Calculated properties

We ran r2SCAN+rVV10 on the etch step (*CH2)(*O)2SiF + HCl(g) → (*CH2)(*O)SiClF + *OH (HCl breaking the Si-O back bond; CH2 in place of one of the site's O neighbours) on α-cristobalite SiO2(101) with 4.9 single silanols per nm² (1.63 nm² cell) and found that its bond length d_Si–Cl in the product for the bond formed in the reaction is 2.08 Å and its bond length d_O–H in the product for the bond formed in the reaction is 0.97 Å.
When the etch step (*Si)2(*SiH)SiH + Cl2(g) → (*Si)2SiHCl + *SiHCl (Cl2 breaking the Si-Si dimer bond) on H-terminated Si(100)-(2×1), one H per dimer atom (A = 1.18 nm² per surface cell) is calculated with r2SCAN+rVV10, the length of the new Si-Cl bond in the product (shorter of two) is 2.06 Å and the length of the new Si-Cl bond in the product (longer of two) is 2.07 Å.